compound & functional & remark & result \\
\hline
non-crystalline C$_{26}$H$_{24}$O$_{6}$Si$_{44}$ (ρ = 2.116 g/cm³) & r2SCAN+rVV10 & a learned potential made the glass; this method failed its lab check; its conductivities tend to be low & Allen-Feldman thermal conductivity (600 K) 0.743 W/(m K) \\
non-crystalline As$_{19}$Ge$_{22}$Se$_{31}$Te$_{28}$ & r2SCAN+rVV10 & a learned potential made the glass; this method failed its lab check; its conductivities tend to be low & Allen-Feldman thermal conductivity (600 K) 0.135 W/(m K) \\
non-crystalline Ta$_{2}$O$_{5}$-ZrO$_{2}$ (45 mol% ZrO$_{2}$, balance Ta$_{2}$O$_{5}$) & r2SCAN+rVV10 & a learned potential made the glass; this method failed its lab check; its conductivities tend to be low & Allen-Feldman thermal conductivity (100 K) 0.382 W/(m K); Allen-Feldman thermal conductivity (150 K) 0.519 W/(m K); Allen-Feldman thermal conductivity (200 K) 0.619 W/(m K); Allen-Feldman thermal conductivity (250 K) 0.692 W/(m K); Allen-Feldman thermal conductivity (400 K) 0.816 W/(m K); Allen-Feldman thermal conductivity (500 K) 0.856 W/(m K) \\
non-crystalline TiO$_{2}$-La$_{2}$O$_{3}$-Al$_{2}$O$_{3}$ (24.3 mol% La$_{2}$O$_{3}$ and 18.6 mol% Al$_{2}$O$_{3}$, balance TiO$_{2}$) & r2SCAN+rVV10 & a learned potential made the glass; this method failed its lab check; its conductivities tend to be low & Allen-Feldman thermal conductivity (600 K) 1.06 W/(m K) \\
non-crystalline Al$_{2}$O$_{3}$-TiO$_{2}$-TeO$_{2}$ (21.2 mol% Al$_{2}$O$_{3}$ and 8.5 mol% TiO$_{2}$, balance TeO$_{2}$) & r2SCAN+rVV10 & a learned potential made the glass; this method failed its lab check; its conductivities tend to be low & Allen-Feldman thermal conductivity (600 K) 0.668 W/(m K) \\
non-crystalline C$_{0.93}$H$_{0.07}$ (ρ = 2.508 g/cm³) & r2SCAN+rVV10 & a learned potential made the glass; this method failed its lab check; its conductivities tend to be low & Allen-Feldman thermal conductivity (600 K) 2.77 W/(m K) \\
amorphous La72Sr28 oxide & r2SCAN+rVV10 & a learned potential made the glass; this method failed its lab check; its conductivities tend to be low & Allen-Feldman thermal conductivity (600 K) 0.752 W/(m K) \\
non-crystalline Ge$_{13}$Sb$_{32}$Te$_{55}$ & r2SCAN+rVV10 & a learned potential made the glass; this method failed its lab check; its conductivities tend to be low & Allen-Feldman thermal conductivity (600 K) 0.156 W/(m K) \\
amorphous Ta76La24 oxide & r2SCAN+rVV10 & a learned potential made the glass; this method failed its lab check; its conductivities tend to be low & Allen-Feldman thermal conductivity (600 K) 0.789 W/(m K) \\
non-crystalline In$_{0.82}$W$_{0.18}$O$_{1.77}$ & r2SCAN+rVV10 & a learned potential made the glass; this method failed its lab check; its conductivities tend to be low & Allen-Feldman thermal conductivity (100 K) 0.418 W/(m K); Allen-Feldman thermal conductivity (150 K) 0.542 W/(m K); Allen-Feldman thermal conductivity (200 K) 0.627 W/(m K); Allen-Feldman thermal conductivity (250 K) 0.686 W/(m K); Allen-Feldman thermal conductivity (400 K) 0.778 W/(m K); Allen-Feldman thermal conductivity (500 K) 0.805 W/(m K) \\
amorphous Zr65Ta35 oxide & r2SCAN+rVV10 & a learned potential made the glass; this method failed its lab check; its conductivities tend to be low & Allen-Feldman thermal conductivity (100 K) 0.427 W/(m K); Allen-Feldman thermal conductivity (150 K) 0.603 W/(m K); Allen-Feldman thermal conductivity (200 K) 0.733 W/(m K); Allen-Feldman thermal conductivity (250 K) 0.827 W/(m K); Allen-Feldman thermal conductivity (400 K) 0.980 W/(m K); Allen-Feldman thermal conductivity (500 K) 1.03 W/(m K) \\
non-crystalline As$_{27}$S$_{18}$Si$_{6}$Te$_{49}$ & r2SCAN+rVV10 & a learned potential made the glass; this method failed its lab check; its conductivities tend to be low & Allen-Feldman thermal conductivity (600 K) 0.135 W/(m K) \\
non-crystalline SnO$_{2}$-ZnO-ZrO$_{2}$-In$_{2}$O$_{3}$ (30.4 mol% ZnO, 11.5 mol% ZrO$_{2}$ and 4.7 mol% In$_{2}$O$_{3}$, balance SnO$_{2}$) & r2SCAN+rVV10 & a learned potential made the glass; this method failed its lab check; its conductivities tend to be low & Allen-Feldman thermal conductivity (600 K) 0.964 W/(m K) \\
amorphous Y2O3 & r2SCAN+rVV10 & a learned potential made the glass; this method failed its lab check; its conductivities tend to be low & Allen-Feldman thermal conductivity (100 K) 0.506 W/(m K); Allen-Feldman thermal conductivity (150 K) 0.686 W/(m K); Allen-Feldman thermal conductivity (200 K) 0.801 W/(m K); Allen-Feldman thermal conductivity (250 K) 0.875 W/(m K); Allen-Feldman thermal conductivity (400 K) 0.980 W/(m K); Allen-Feldman thermal conductivity (500 K) 1.01 W/(m K) \\
non-crystalline SnO$_{2}$-In$_{2}$O$_{3}$-Ga$_{2}$O$_{3}$-Al$_{2}$O$_{3}$ (12.7 mol% In$_{2}$O$_{3}$, 8.9 mol% Ga$_{2}$O$_{3}$ and 5.7 mol% Al$_{2}$O$_{3}$, balance SnO$_{2}$) & r2SCAN+rVV10 & a learned potential made the glass; this method failed its lab check; its conductivities tend to be low & Allen-Feldman thermal conductivity (600 K) 0.933 W/(m K) \\
non-crystalline As$_{13}$Se$_{56}$Te$_{31}$ & r2SCAN+rVV10 & a learned potential made the glass; this method failed its lab check; its conductivities tend to be low & Allen-Feldman thermal conductivity (600 K) 0.136 W/(m K) \\
non-crystalline As$_{39}$Se$_{48}$Te$_{13}$ & r2SCAN+rVV10 & a learned potential made the glass; this method failed its lab check; its conductivities tend to be low & Allen-Feldman thermal conductivity (600 K) 0.143 W/(m K) \\
non-crystalline Ge$_{0.5}$Se$_{0.25}$S$_{0.25}$ & r2SCAN+rVV10 & a learned potential made the glass; this method failed its lab check; its conductivities tend to be low & Allen-Feldman thermal conductivity (100 K) 0.192 W/(m K); Allen-Feldman thermal conductivity (150 K) 0.210 W/(m K); Allen-Feldman thermal conductivity (200 K) 0.218 W/(m K); Allen-Feldman thermal conductivity (250 K) 0.222 W/(m K); Allen-Feldman thermal conductivity (400 K) 0.227 W/(m K); Allen-Feldman thermal conductivity (500 K) 0.228 W/(m K) \\
amorphous La50Ta50 oxide & r2SCAN+rVV10 & a learned potential made the glass; this method failed its lab check; its conductivities tend to be low & Allen-Feldman thermal conductivity (600 K) 0.794 W/(m K) \\
non-crystalline SiO$_{2}$-Al$_{2}$O$_{3}$-CaO (19.8 mol% Al$_{2}$O$_{3}$ and 10.8 mol% CaO, balance SiO$_{2}$) & r2SCAN+rVV10 & a learned potential made the glass; this method failed its lab check; its conductivities tend to be low & Allen-Feldman thermal conductivity (100 K) 0.457 W/(m K); Allen-Feldman thermal conductivity (150 K) 0.647 W/(m K); Allen-Feldman thermal conductivity (200 K) 0.780 W/(m K); Allen-Feldman thermal conductivity (250 K) 0.876 W/(m K); Allen-Feldman thermal conductivity (400 K) 1.04 W/(m K); Allen-Feldman thermal conductivity (500 K) 1.10 W/(m K) \\
an amorphous solid of 3.9% Ag, 33.6% Sb, 62.5% Te by atoms & r2SCAN+rVV10 & a learned potential made the glass; this method failed its lab check; its conductivities tend to be low & Allen-Feldman thermal conductivity (600 K) 0.150 W/(m K) \\
non-crystalline ZnO-MgO-Al$_{2}$O$_{3}$-Ga$_{2}$O$_{3}$ (29.7 mol% MgO, 10.3 mol% Al$_{2}$O$_{3}$ and 4 mol% Ga$_{2}$O$_{3}$, balance ZnO) & r2SCAN+rVV10 & a learned potential made the glass; this method failed its lab check; its conductivities tend to be low & Allen-Feldman thermal conductivity (100 K) 0.463 W/(m K); Allen-Feldman thermal conductivity (150 K) 0.639 W/(m K); Allen-Feldman thermal conductivity (200 K) 0.762 W/(m K); Allen-Feldman thermal conductivity (250 K) 0.847 W/(m K); Allen-Feldman thermal conductivity (400 K) 0.978 W/(m K); Allen-Feldman thermal conductivity (500 K) 1.02 W/(m K) \\
non-crystalline In$_{0.37}$Sn$_{0.36}$Zn$_{0.27}$O$_{1.545}$ & r2SCAN+rVV10 & a learned potential made the glass; this method failed its lab check; its conductivities tend to be low & Allen-Feldman thermal conductivity (600 K) 0.921 W/(m K) \\
non-crystalline Zn$_{0.8}$Hf$_{0.2}$O$_{1.2}$ & r2SCAN+rVV10 & a learned potential made the glass; this method failed its lab check; its conductivities tend to be low & Allen-Feldman thermal conductivity (600 K) 0.848 W/(m K) \\